Computed values

| Crystal | Case | Functional | Remark | Result |
|---|---|---|---|---|
| amorphous SiO2 with 4.1 OH per nm² | (cyclopentadienyl)trimethoxohafnium adsorbed on a full inhibitor layer of bis(dimethylamino)dimethylsilane (bound by SiMe2(NMe2)2 + H* → SiC4H12N* + C2H7N; 2.1 per nm²), 1.45 nm² cell | transition-state theory on HSE06-D3(BJ)//r2SCAN+rVV10 | not checked against measurements; one patch of a glass that a learned potential made; the slab has a lower form; with estimated vibrations | Arrhenius activation energy of molecular desorption (250 °C) 0.66 eV; log10 of the rate constant of molecular desorption in s⁻¹ (150 °C) 10.5; log10 of the rate constant of molecular desorption in s⁻¹ (250 °C) 12.0; log10 of the rate constant of molecular desorption in s⁻¹ (350 °C) 13.0 |
| Ru(0001) (clean surface) | tricarbonyl(trimethylenemethane)ruthenium adsorbed, slab cell with a surface area of 1.01 nm² | transition-state theory on r2SCAN+rVV10 | the adsorbed molecule has a nearly broken bond | Arrhenius activation energy of molecular desorption (250 °C) 4.29 eV; log10 of the prefactor of molecular desorption in s⁻¹ (250 °C) 18.9; log10 of the rate constant of molecular desorption in s⁻¹ (150 °C) -32.3; log10 of the rate constant of molecular desorption in s⁻¹ (250 °C) -22.5; log10 of the rate constant of molecular desorption in s⁻¹ (350 °C) -15.8; log10 of the rate constant of molecular desorption in s⁻¹ (450 °C) -11.1 |
| bare (100) face of TiN | MoCl5 adsorbed on a full inhibitor layer of ethanol (bound by EtOH → C2H5O* + ½ H2; 6.7 per nm²), less one molecule per cell,, slab cell with a surface area of 1.78 nm² | transition-state theory on rev-vdW-DF2//r2SCAN+rVV10 | not checked against measurements; with estimated vibrations | Arrhenius activation energy of molecular desorption (400 °C) 1.93 eV; log10 of the rate constant of molecular desorption in s⁻¹ (250 °C) 0.6; log10 of the rate constant of molecular desorption in s⁻¹ (400 °C) 4.8; log10 of the rate constant of molecular desorption in s⁻¹ (550 °C) 7.4 |
| amorphous Si3N4 with 4.3 NH2 and 4.3 NH per nm² | (cyclopentadienyl)tris(dimethylamido)hafnium adsorbed on a full inhibitor layer of benzenethiol (bound by PhSH + NH2* → C6H5S* + NH3; 3.4 per nm²), less one molecule per cell,, 1.16 nm² cell | transition-state theory on optB88-vdW//r2SCAN+rVV10 | not checked against measurements; one patch of a glass that a learned potential made; the slab has a lower form; with estimated vibrations | Arrhenius activation energy of molecular desorption (250 °C) 1.02 eV; log10 of the rate constant of molecular desorption in s⁻¹ (150 °C) 6.9; log10 of the rate constant of molecular desorption in s⁻¹ (250 °C) 9.2; log10 of the rate constant of molecular desorption in s⁻¹ (350 °C) 10.8 |
| amorphous HfO2 with 6.7 OH per nm² | trimethylaluminium adsorbed, 1.19 nm² cell | transition-state theory on HSE06-D3(BJ)//r2SCAN+rVV10 | not checked against measurements; one patch of a glass that a learned potential made | Arrhenius activation energy of molecular desorption (250 °C) 1.73 eV; log10 of the rate constant of molecular desorption in s⁻¹ (150 °C) -1.4; log10 of the rate constant of molecular desorption in s⁻¹ (250 °C) 2.5; log10 of the rate constant of molecular desorption in s⁻¹ (350 °C) 5.2; log10 of the rate constant of molecular desorption in s⁻¹ (450 °C) 7.1 |
| bare W(110) | MoOF4 adsorbed on a full inhibitor layer of acetylacetone (enol) (bound by Hacac → C5H7O2* + ½ H2; 2.7 per nm²), 1.48 nm² cell | transition-state theory on r2SCAN+rVV10 | not checked against measurements; the adsorbed precursor is ionized, so this holds only at about one per cell; with estimated vibrations | Arrhenius activation energy of molecular desorption (400 °C) 1.00 eV; log10 of the prefactor of molecular desorption in s⁻¹ (400 °C) 15.9; log10 of the rate constant of molecular desorption in s⁻¹ (250 °C) 6.2; log10 of the rate constant of molecular desorption in s⁻¹ (400 °C) 8.4; log10 of the rate constant of molecular desorption in s⁻¹ (550 °C) 9.8 |
| bare Mo(110) | hexanethiol adsorbed, 1.12 nm² cell | transition-state theory on rev-vdW-DF2//r2SCAN+rVV10 | this method missed its lab check on desorption | Arrhenius activation energy of molecular desorption (250 °C) 1.98 eV; log10 of the rate constant of molecular desorption in s⁻¹ (150 °C) -5.1; log10 of the rate constant of molecular desorption in s⁻¹ (250 °C) -0.5; log10 of the rate constant of molecular desorption in s⁻¹ (350 °C) 2.5; log10 of the rate constant of molecular desorption in s⁻¹ (450 °C) 4.7 |
| Cu(111) (clean surface) | H2O adsorbed on a full inhibitor layer of methanethiol (bound by MeSH → CH3S* + ½ H2; 6.1 per nm²), slab cell with a surface area of 1.48 nm² | transition-state theory on rev-vdW-DF2//r2SCAN+rVV10 | r2SCAN+rVV10 missed its lab check on layers' densities and losses | Arrhenius activation energy of molecular desorption (250 °C) 0.14 eV; log10 of the rate constant of molecular desorption in s⁻¹ (150 °C) 12.4; log10 of the rate constant of molecular desorption in s⁻¹ (250 °C) 12.7; log10 of the rate constant of molecular desorption in s⁻¹ (350 °C) 12.9; log10 of the rate constant of molecular desorption in s⁻¹ (450 °C) 13.0 |